Simulation summary

## CuAlSe2 (P42/m), +2.25% biaxial strain in the (001) plane
r2SCAN meta-GGA results
theoretical bandgap: 2.8 eV
expt.: unstrained CuAlSe2 (I-42d): band gap 2.67 eV (direct)

## Cs₃TlF₄ (R3m), +2% (0001) biaxial strain
G0W0+BSE results
lowest direct exciton binding energy: 1.643 eV
excitation energy of the lowest-lying bright excitonic state: 5.678 eV
real part of the complex refractive index at 589 nm with excitonic effects: 1.653

## AlB2-type CrB₂, +1.5% (11-20) biaxial strain
r2SCAN+SOC results
net magnetic moment μ: 0.7 μB per atom

## TaTiMo₃ (I4mm)
optB88-vdW results
remark: doubtful: it includes the strain energy of another functional's geometry
heat of formation: -0.2 eV/atom

## Sr₂CaInC (P4/mmm)
WC results
mean atomic volume: 29 Å^3/atom

## IrPSe (P2₁3)
DFT-LDA results
total (electronic + ionic) dielectric constant: 20

## SrAl₂C₂ (P-3m1)
PET-OMAD-S (machine-learned potential) results
VRH shear modulus G: 96.16 GPa
Hill Young's modulus E_H: 225.4 GPa
elastic modulus C11: 244.2 GPa
elastic modulus C12: 51.19 GPa
elastic modulus C13: 50.89 GPa
elastic modulus C33: 236.4 GPa

## CaYCo₂Ge₂ (P-3m1)
GGA-PBEsol results
mean atomic volume: 18 Å^3/atom

## BiNbO4 (Cmc21), +1% biaxial strain in the (001) plane
r2SCAN meta-GGA results
lattice parameter a: 3.954 Å
b-axis length: 15.25 Å
cell parameter along the c axis: 5.603 Å
crystal density: 7.191 g/cm³
average nearest-neighbor distance: 2.018 Å
shortest Bi–neighbor distance in the first coordination shell: 2.256 Å
expt.: unstrained BiNbO4 (phase not stated): density 7.297 g/cm³ (from XRD lattice parameters)

## ordered Ge₀.₇₅Si₀.₂₅ (R3m)
evGW0@r2SCAN results
theoretical bandgap: 1.0 eV

## ScHf₄Ti (Amm2), -2.4% (100) biaxial strain
r2SCAN meta-GGA results
longest Hf–neighbour distance in the first coordination sphere: 3.150 Å
strain perpendicular to the (100) plane: 1.683 %

## BaRhIrAl₂ (I-4m2)
r2SCAN meta-GGA results
basal-plane ρ_e-ph at room temperature: 23.34 μΩ-cm
phonon-induced electrical resistivity in the c direction at room temperature: 27.14 μΩ-cm
electron-phonon mass enhancement parameter λ: 0.105
300 K electron mean free path: 31.99 nm

## RbC₂N₂Br (C2/m), -2.25% biaxial strain parallel to (001), zero out-of-plane strain
GGA-PBEsol results
average nearest-neighbor distance: 1.620 Å
shortest Br–neighbor distance in the first coordination shell: 2.091 Å
longest Br–neighbour distance in the first coordination sphere: 2.091 Å

## ScRhZn2 (I4/mmm)
GGA-PBEsol results
bulk modulus B_0: 133 GPa

## ordered Ta₄AlSi₀.₅Ge₀.₅ (P422)
DFT-LDA results
DOS within ~0.4 eV of E_F: 0.617 states/eV per atom
enthalpy of mixing ΔH_mix from the I422 end members Ta₄AlSi and Ta₄AlGe: -2.551 meV/atom

## In₂GeCl₂Br₂ (Immm)
r2SCAN+rVV10 results
mean atomic volume: 29 Å^3/atom

## La2AuO2 (I4/mmm)
r2SCAN+rVV10 results
heat of formation: -2.8 eV/atom

## In₃Al₂NSb₄ (R3m)
rSCAN results
DOS within ~0.2 eV of E_F: 0.132 states/eV per atom

## Ba2SeSI2 (C2)
HSE06 hybrid DFT results
theoretical bandgap: 2.1 eV

## Sr₂SnPbSi (Pm), -1.2% (010) biaxial strain
GGA-PBEsol results
wavenumber of the lowest-lying optical phonon at the Brillouin zone centre (negative if imaginary): 49.16 1/cm

## Zr₄PtAg (P4/mmm)
EAM (force field) results
VRH shear modulus G: 25.01 GPa
Hill Young's modulus E_H: 70.12 GPa
elastic modulus C11: 128.5 GPa
elastic modulus C12: 109.3 GPa
elastic modulus C13: 117.0 GPa
elastic modulus C33: 126.8 GPa

## Hf₆N₂O (P-31m)
SevenNet-0 (machine-learned potential) results
mean atomic volume: 15 Å^3/atom

## ordered CsLiSe₀.₅Te₀.₅ (P4mm)
DD-r2SCANH results
theoretical minimum direct band gap: 3.804 eV

## ordered Cs₀.₅Rb₀.₅InBr₃ (Cm)
GGA-PBEsol results
remark: doubtful
hole effective mass (harmonic mean over directions): 1.522 m_e